Within DFT (PBEsol), the barium gallium oxide BaGa2O4 in C2 is found to have a cell volume per atom of 15.6 Å³ per atom.